First-principles data

1. the second transition state in the aqueous oxidation of the Si-Ge bond of SiH3-GeH3 (a cluster model of SiGe) by H2O2 with F⁻, 3 further explicit waters, etchant at 1 mol/L, its parts already together, multistep oxidation; at this point: Ge-O forms, Si-Ge breaks, O-O breaks and H transfer: B3LYP-D4/C-PCM d(Si–Ge) for the bond to the leaving group 2.508 Å, imag. freq. (abs. value) 566 1/cm
2. Al$_{2}$Au [Fm$\bar{3}$m, No. 225], free-standing (110) slab, 2.34 nm thick,, 11-layer slab at 300 K, current in the [1$\bar{1}$0] direction: RPBE on rescaled r²SCAN geometries (remark: not checked against measurements) ballistic conductance divided by width (G$_{b}$/W) 18.6 G₀/nm, ballistic conductance per unit cross-sectional area 0.608 ×10¹⁵ S/m², conductance per unit cross section relative to bulk in the ballistic limit 0.870, electrical conductivity normalized to the bulk value for the same constant relaxation time 0.750
3. amorphous ternary oxide containing indium and zinc in a mole ratio of 1 to 3, Zn atom (with a share of the trapped electrons; neighbours O at 1.97, 2.00 and 2.09 Å; nearest metal Zn at 2.57 Å; 1.78 Å from the defect) at an O vacancy (charge 0; the missing O was bonded to 1 In and 3 Zn; nearest metals Zn at 1.6 Å, Zn at 1.8 Å, Zn at 1.8 Å, In at 2.6 Å and Zn at 3.1 Å): HSE06 on r²SCAN geometries (remark: such values missed their lab check; a learned potential made the glass) ⁶⁷Zn quadrupolar coupling constant C_Q 13.9 MHz, quadrupolar asymmetry 0.26
4. zinc-blende CdTe [F-43m], Ag on Cd's site next to P on Te's site, charge +2: r2SCAN meta-GGA q$_{Bader}$(Te) averaged over 2 atoms 4.9 Å from the defect center -0.58 e, q$_{Bader}$(Te) averaged over 2 atoms 5.0 Å from the defect center -0.57 e, q$_{Bader}$(Cd) averaged over 2 atoms 5.1 Å from the defect center 0.60 e, QTAIM charge of a single Te atom 5.8 Å away from the defect centre -0.57 e, QTAIM charge of a single Cd atom 5.8 Å away from the defect centre 0.60 e
5. protolytic elimination of CH$_{4}$ from Ga(CH$_{3}$)$_{2}$(NH$_{2}$) + NH$_{3}$ to form Ga(CH$_{3}$)(NH$_{2}$)$_{2}$ in the gas phase: transition-state theory with Eckart tunneling on PW6B95-D3(BJ)//ωB97X-D3(BJ) (remark: the same calculation in ωB97M-V missed its lab check on rates) log₁₀ of the rate coefficient in cm³ molecule⁻¹ s⁻¹ at 100 °C in the high-pressure limit -26.0, log₁₀ of the rate coefficient in cm³ molecule⁻¹ s⁻¹ at 200 °C in the high-pressure limit -23.4, log₁₀ of the rate coefficient in cm³ molecule⁻¹ s⁻¹ at 300 °C in the high-pressure limit -21.6, log₁₀ of the rate coefficient in cm³ molecule⁻¹ s⁻¹ at 400 °C in the high-pressure limit -20.3
6. RhSi [Pnma, No. 62], Sn interstitial: r2SCAN meta-GGA (remark: not checked against measurements; it pushes an atom of Si off its site) dissolution energy of Sn, referenced to bulk Sn 3.25 eV
7. galena (PbS) [Fm-3m], Y on Pb's site: r²SCAN+rVV10 Bader charge of the Y atom in charge state +1 2.02 e
8. amorphous ternary oxide containing indium and zinc in a mole ratio of 1 to 2, O atom (bonded to 2 In and 2 Zn at 2.05 to 2.20 Å), no defects, quench #3: r2SCAN meta-GGA (remark: such values missed their lab check; a learned potential made the glass) ¹⁷O quadrupole coupling constant (C_Q) 2.36 MHz, quadrupolar asymmetry 0.61
9. CHC(C)OH* dissociation to CHC(C)O* + H* at the (100) surface of iridium: harmonic transition-state theory on r²SCAN+rVV10//rev-vdW-DF2 (remark: the same calculation in rev-vdW-DF2 missed its lab check on barriers) log10(k$_{f}$/s⁻¹) at 200 °C 0.1, log10(k$_{f}$/s⁻¹) at 300 °C 2.3, log10(k$_{f}$/s⁻¹) at 400 °C 3.9, log₁₀(k_−1/s⁻¹), reverse step, per site with θ = 1 for each reacting adsorbate, T = 300 °C -0.2
10. reactant-side complex (gas-phase silylation, MoI$_{4}$ + Si$_{2}$H$_{6}$ → Mo(SiH$_{3}$)I$_{3}$ + SiH$_{3}$I), 2S+1 = 3: ωB97X-D3(BJ) Mo–I distance (bond broken in the reaction) 2.53 Å, Mayer bond order (MBO) of the Mo–I bond cleaved during the reaction 1.26, interatomic distance for the Si–Si bond that undergoes cleavage 2.33 Å, Mayer bond order of the Si-Si bond cleaved in the reaction 0.94, r_Mo–Si (bond formed during the reaction) 4.42 Å, Mayer bond order of the Mo–Si bond formed in the reaction 0.00
11. CdSe [P6$_{3}$mc, No. 186], wurtzite phase, under pure shear stress on the (0001) plane in the [1$\bar{1}$00] direction: r2SCAN meta-GGA normal strain ε$_{n}$ across the shear plane at γ = 21% -0.5 %, normal strain ε$_{n}$ across the shear plane at γ = 24.5% -0.9 %, normal strain ε$_{n}$ across the shear plane at γ = 28% -1.3 %, normal strain ε$_{n}$ across the shear plane at γ = 31.5% -1.7 %, normal strain ε$_{n}$ across the shear plane at γ = 35% -2.1 %
12. bare TiO$_{2}$(110) in the rutile structure, ordered monolayer of the sulfonic acid C6H6O3S (R-SO3H → RSO3* + H*, R = phenyl, H* on a surface anion), areal density 2.61 nm⁻², 1-molecule supercell: rev-vdW-DF2 (remark: this kind of calculation missed its lab check; sensitive to the slab's thickness; such changes were mostly too negative) vacuum level shift ΔE$_{vac}$ on coating, excluding band bending -1.19 eV
13. β-Si3N4 [P63/m], Ge on Si's site next to P on Si's site, charge 0, spin 1/2, about C1 symmetry, nucleus: Ge with 4 N at 1.86 to 2.02 Å, part of the defect and with the most spin: HSE06 hybrid DFT (remark: this charge is never the stable one; the isotropic part lacks core polarization) a$_{iso}$(⁷³Ge) -678 MHz, anisotropic ⁷³Ge hyperfine coupling constant b (A∥ = a + 2b) -11.9 MHz
14. amorphous TiSi2O6, one CO molecule, at one cell's bottleneck, in a ring of 2 Ti, 4 Si and 6 O atoms, centred 1.91 Å from the nearest atom of the undisturbed glass, closest contact O to O 2.55 Å: r²SCAN on r²SCAN+rVV10 geometries (remark: not checked against measurements; a learned potential made the glass; counted from a lower form of the glass) diffusion barrier (highest point on the lowest-barrier path through the glass, relative to the lowest-energy site) 1.27 eV
15. α-quartz SiO2(0001) with 9.7 geminal silanols per nm², etch step (*O)SiF3 + HF(g) + HF(g) → *OH + HF(g) + SiF4(g) (HF breaking the last Si-O back bond, with a second HF as the proton's relay; once the site has reacted with 1 HF), 1.44 nm² cell: HSE06-D3(BJ)//r²SCAN+rVV10 (remark: not checked against measurements; other bonds change too) ΔE (separated reactants → separated products) -0.24 eV, reaction energy from the separated reactants to the adsorbed products, before desorption -0.29 eV, energy change on desorption of both gaseous products 0.05 eV
16. single interstitial Ir atom in a-Na$_{2}$Si$_{2}$O$_{5}$, charge state 0, averaged over the lowest-energy site in each cell: r2SCAN meta-GGA (remark: this method missed its lab check; a learned potential made the glass) shortest interatomic distance from Ir 1.96 Å
17. reaction Co(tmeda)Cl2* → Co(CH3N(CH2)CH2CH2N(CH3)CH3)Cl2* + H* on Co/Si-terminated CoSi(100) precovered with 3.8 I per nm², 1.56 nm² cell, tmeda: tetramethylethylenediamine: r²SCAN+rVV10//rev-vdW-DF2 (remark: the same calculation in rev-vdW-DF2 missed its lab check on clean surfaces' barriers; the energy of spin polarization is rev-vdW-DF2's; the search may have missed a lower arrangement of the layer; the slab's lower magnetic state isn't used; may be off by tenths of an eV, from the treatment of spin) forward barrier E$_{a}$,fwd, referenced to the adsorbed reactant 1.36 eV
18. amorphous In-Ga-Zn oxide (In:Ga:Zn = 1:4:1), O atom (bonded to 3 Ga; to 3 Ga and 1 Zn without the defect; 2.86 Å from the defect) at interstitial H (charge -1; as a hydroxyl; nearest metals Ga at 2.4 Å, Zn at 2.5 Å, Ga at 2.8 Å, In at 2.8 Å and Zn at 3.0 Å): LAK on r²SCAN geometries (remark: such values missed their lab check; a learned potential made the glass; metals trap two of the electrons, and in HSE06 such forms are almost never as stable as charge +1) ¹⁷O quadrupole coupling constant (C_Q) 5.01 MHz
19. the aqueous equilibrium [Fe(H2O)6]³⁺ + C5H7NO4²⁻ ⇌ [Fe(C5H8NO4)(OH)(H2O)3]⁺ + 2 H2O, ligand, in any protonation state: L-glutamate: ωB97M-V/SMD//B3LYP-D4 with 12 explicit outer waters (remark: this method missed its lab check; the method's mean absolute error on like measurements is 2.5 log units) binding constant expressed as log10 K at 25 °C 12.3, standard Gibbs free energy of reaction at 25 °C -70.0 kJ mol⁻¹
20. ZrN [Fm-3m], randomly placed Cu atoms on Zr sites, 2.9 per 100 lattice sites, or 6% of the Zr sites: DFT (PBEsol) density ρ 7.30 g/cm³, ΔV/V$_{0}$ vs. the defect-free crystal with equal site count (uncertainty ≥ 0.5 percentage points) -0.2 %
21. product complex of the gas-phase ligand exchange Ni(CH2CHCH2)Cp + SiCl(CH3)3 → NiCpCl + Si(CH2CHCH2)(CH3)3, multiplicity = 1: PW6B95-D3(BJ)//ωB97X-D3(BJ) (remark: not checked against measurements) 298 K enthalpy referenced to the isolated reactants 13.6 kJ mol⁻¹
22. ferroelectric o-phase (Pca21) HfO$_{2}$ (001) layer between two grounded Re (0001) contacts, single-domain film of 8 cation planes, atomically sharp contacts to hcp rhenium strained to match it, polarization with respect to the cubic fluorite phase: r²SCAN+rVV10 (remark: this method missed its lab check; the electrode is strained by up to 5.3%; includes any change in the interface's bonding) change in electron barrier height on polarisation reversal (pointing away from the electrode minus towards it) -1.35 eV, λ$_{eff}$ -0.087 Å
23. the reaction Ru(acac)3(g) + 7 AlH3(N(CH3)3)(g) → RuAl6(s) + AlH2(acac)(g) + 7 N(CH3)3(g) + 2 CH3CHCH2(g) + 4 CO(g) + 21/2 H2(g), acac: acetylacetonate: RPBE//rev-vdW-DF2 (remark: this method missed its lab check, putting depositions too far uphill) reaction energy from total electronic energies -1.50 eV, thermodynamic driving force as ΔG of reaction at 200 °C, each gas at 1 bar -13.24 eV, thermodynamic driving force as ΔG of reaction at 300 °C, each gas at 1 bar -15.46 eV, thermodynamic driving force as ΔG of reaction at 400 °C, each gas at 1 bar -17.68 eV
24. antipolar Pbca phase of Hf$_{0.5}$Zr$_{0.5}$O$_{2}$ with Ga substituted on 12.5% of the cation sites and 3.12% of the O sites vacant for charge compensation, ε$_{xx}$ = ε$_{yy}$ = -2% referred to the polar phase's (111) plane, this phase's own lowest-energy orientation, one SQS realization, Hf$_{14}$Zr$_{14}$Ga$_{4}$O$_{62}$: DFT (PBEsol) (remark: not checked against measurements) pseudocubic lattice parameter, shortest axis 4.970 Å, b$_{pc}$ (a$_{pc}$ ≤ b$_{pc}$ ≤ c$_{pc}$) 5.015 Å, maximum pseudocubic lattice parameter 5.183 Å
25. non-crystalline SiO$_{2}$ with 1 mol of OH per 6 mol of Si (simulation cell Si$_{36}$O$_{75}$H$_{6}$), reaction Si-OH + HBr → Si-Br + H2O of one molecule with one Si-OH bond, at one typical 1.61 Å bond of the attacked SiO4 unit, leaving O attached to 1 H and 1 Si, its other bond at 121° to this one: r²SCAN on r²SCAN+rVV10 geometries (remark: barely checked against measurements; the glass is a bond-switching model; probably about 0.2 eV too low, to judge by coupled cluster on molecules; the highest of 2 saddles; a higher saddle may lie on the way) reaction barrier measured from the molecule's most stable state beside the bond 1.43 eV
26. Ge(111), with one H on each top Ge atom, etch step (*Ge)GeH3 + H2O(g) → *GeH + GeH3(OH)(g) (H2O breaking the last Ge-Ge back bond), 1.25 nm² cell: transition-state theory on HSE06-D3(BJ)//r²SCAN+rVV10 with a CCSD(T) cluster correction (remark: r2SCAN+rVV10 missed its lab check on barriers) base-10 logarithm of the reaction rate in s⁻¹ per unoccupied site, starting from the gaseous reactant at 1 Torr and 25 °C -28.1, base-10 logarithm of the reaction rate in s⁻¹ per unoccupied site, starting from the gaseous reactant at 1 Torr and 250 °C -15.3, base-10 logarithm of the reaction rate in s⁻¹ per unoccupied site, starting from the gaseous reactant at 1 Torr and 600 °C -8.5
27. amorphous In-Ga oxide (In:Ga = 1:5), O atom (bonded to 3 Ga; 3.12 Å from the defect) at an O vacancy holding one H (charge +1; as H on metal; the missing O was bonded to 3 Ga; nearest metals Ga at 1.5 Å, Ga at 1.9 Å, Ga at 3.4 Å, Ga at 3.6 Å and Ga at 3.6 Å): LAK on r²SCAN geometries (remark: such values missed their lab check; a learned potential made the glass; includes a lasting rearrangement of the glass) ¹⁷O quadrupole coupling constant (C_Q) 6.76 MHz
28. WSi$_{2}$ [I4/mmm, No. 139], Cl interstitial, at 1 bar Cl$_{2}$, assuming no compound formation: RPBE on rescaled r²SCAN geometries (remark: not checked against measurements) base-10 logarithm of the solid solubility of chlorine at 100 °C in atoms per matrix atom -121.0, base-10 logarithm of the solid solubility of chlorine at 400 °C in atoms per matrix atom -69.3, base-10 logarithm of the solid solubility of chlorine at 800 °C in atoms per matrix atom -45.2
29. α-quartz GeO$_{2}$, O vacancy, μ$_{tot}$(q = +1) = 1 μB, μ$_{tot}$(q = 0) = 0 μB, q = +1 in a metastable atomic configuration: HSE06 hybrid DFT (remark: one charge is never the lowest (negative U); from an extrapolated curve; such barriers missed their lab check, and real ones can be far lower) E$_{b}$,n (classical, CC diagram, q = +1 before capture) 0.86 eV
30. ordered ZnSe$_{0.25}$S$_{0.75}$ [P$\bar{4}$3m, No. 215], Zr incorporated on the Zn sublattice, ordered phase of the alloy: DD-RSH-CAM emission FWHM at 300 K for hole capture in charge state +1 0.37 eV
31. W [Pm$\bar{3}$n, No. 223], Cd diffusion by exchange with a vacancy, substitutional on the W site, paired with V_W: RPBE on r²SCAN geometries (remark: not checked against measurements) migration barrier in all three dimensions 3.07 eV, energy of the highest solute–vacancy exchange transition state above the lowest-energy solute–vacancy pair 1.47 eV, E$_{b}$(solute–vacancy), with E$_{b}$ > 0 for attraction 0.67 eV
32. α-Al2O3 [R-3c], Re on Al's site, charge +2, spin 1, about C1 symmetry, nucleus: Re with 6 O at 1.88 to 2.00 Å, part of the defect and with the most spin: DD-PBE0 on HSE06 geometries Voronoi atomic spin population ρ 1.483 electrons